First-principles data

Cd1 Ni3 O4, sheet by PBE -> mean NN distance 1.919 angstrom, height difference Δz between the highest and lowest atoms 0.000 angstrom, cell parameter a 5.654 angstrom, mean separation ⟨d⟩ between nickel and its 4 closest neighbors 1.949 angstrom, mean separation ⟨d⟩ between cadmium and its 4 closest neighbors 2.162 angstrom
Cl6 Cs1 K1 Sn1 (110) [F-43m, No. 216], 3.7 Å film by PBE -> conduction band minimum below the vacuum level 4.1 eV
Ba1 F4 Sr1 [R-3m, No. 166] by revTPSS (remark: doubtful: it includes the strain energy of another functional's geometry) -> enthalpy of formation -3.9 eV atom⁻¹
tetragonal rutile SnO2 (100), 11.9 Å film by LDA -> conduction band minimum below the vacuum level 7.1 eV; vs experimental value: SnO2 (P42/mnm): electron affinity = 5 eV
HfTiSSe3 [P3m1], Sb substituting for Se (site 3 of 3), 1 in 12 by PBE+D3(BJ) -> cell parameter a 3.573 angstrom, unit-cell edge length c 11.85 angstrom, doped-site bond distance d_avg, averaged over the 3 nearest neighbours 2.810 angstrom, lattice volume change on a per-atom basis 0.327 %
As1 Ga4 N3 [Amm2, No. 38] by PBEsol -> cell parameter a 3.350 angstrom, unit-cell parameter b 6.865 angstrom, unit-cell edge length c 9.678 angstrom, volumetric mass density 5.907 g cm⁻³, mean NN distance 2.024 angstrom, mean separation ⟨d⟩ between nitrogen and its 4 closest neighbors 2.024 angstrom
Si1 Ti1, (010) film, about 12 Å thick, with Ta for the outermost Ti by PBEsol -> density of electronic states g(E) within roughly 0.2 eV on either side of the Fermi level 0.659 states/eV per atom
Ge2 Pb1 Si1 [P-4m2, No. 115], gallium at the lead position, 25% Ga by LDA -> density of electronic states g(E) within roughly 0.4 eV on either side of the Fermi level 0.184 states/eV per atom
Hf3S4Se2, sheet by PBE -> cell parameter a 3.694 angstrom, unit-cell parameter b 19.17 angstrom, height difference Δz between the highest and lowest atoms 3.299 angstrom
Bi1 Ge1 Sb3 Te7 [P3m1, No. 156], neutral tellurium-site vacancy (site 6 of 7), 36-atom cell, from the pure elements by PET-OMAD-S (machine-learned potential) (remark: doubtful: it includes the strain energy of another functional's geometry) -> E_f 1.7 eV
N2 Ti1 Zr1 [Pmmn, No. 59] by revPBE -> calculated band gap 0.0 eV
C8 Rb1 [P6/mmm, No. 191], nitrogen at the carbon position (site 2 of 2), 4.17% N by PBE -> density of electronic states g(E) within roughly 0.4 eV on either side of the Fermi level 0.212 states/eV per atom
Nb1 Si4 W1 (100) [C2/m, No. 12], 8.0 Å film by rSCAN -> density of electronic states g(E) within roughly 0.2 eV on either side of the Fermi level 0.535 states/eV per atom
Bi2Sb2SeTe5 [Pm], sheet, 2 layers by LDA (remark: doubtful) -> conduction band minimum below the vacuum level 4.6 eV
TiSiO4 [Cmmm], (100) surface, 9.4 Å film by PET-OMat-S (machine-learned potential) -> E_surf 0.7 J/m^2
K3 Na1 O8 S2 [P-3m1, No. 164] by mBJ -> calculated largest Eg near the Fermi energy 8.888 eV, calculated ε(lowest unoccupied) − ε(highest occupied) 8.888 eV
C1 N2 Ta3 [Pmm2, No. 25] by r2SCAN -> cell parameter a 2.927 angstrom, unit-cell parameter b 9.058 angstrom, unit-cell edge length c 5.281 angstrom
CoNiSi2 [Pmm2], (110) surface, 6.5 Å film by r2SCAN -> density of electronic states g(E) within roughly 0.2 eV on either side of the Fermi level 0.491 states/eV per atom, spin polarisation near the Fermi level -7.70 %, max. atomic spin moment ms 0.718 μB
In1 N3 Sc1 Y1 (11-20) [P3m1, No. 156], 10.0 Å film by r2SCAN -> ionisation energy 3.8 eV
Ag3 In1 O2 [R-3m, No. 166] by LDA -> density of electronic states g(E) within roughly 0.4 eV on either side of the Fermi level 0.112 states/eV per atom
Ca1 P4 Sr1 Zn4 [C2/m, No. 12] by PBE (remark: doubtful: it includes the strain energy of another functional's geometry) -> enthalpy of formation -0.7 eV atom⁻¹
K4ZnAs2 [R-3m], neutral Li interstitial, 28-atom cell, from the pure elements by PW91 (remark: doubtful: it includes the strain energy of another functional's geometry) -> E_f 0.7 eV
Bi2 Mn1 Te4 [R-3m, No. 166], sheet, 1 layer by LDA -> conduction band minimum below the vacuum level 4.2 eV
Co1 Cu1 Ni1 (110) [I4mm, No. 107], 7.1 Å film by r2SCAN -> magnetic moment per atom 0.9 μ_B/atom